Simulation summary

According to GGA-PBE, half-Heusler TiNiSi ((110) in-plane biaxial strain of -3.6%, no out-of-plane cell relaxation) has an energy relative to the unstrained cell of 50.27 meV/atom and a mean in-plane stress, positive in tension of -16.45 GPa. At the GGA-PBE level, ordered ZnS₀.₈₇₅Se₀.₁₂₅ [P3m1] (-1.5% (0001) biaxial strain) shows an energy relative to the unstrained cell of 4.761 meV/atom and a mean in-plane stress, positive in tension of -2.244 GPa.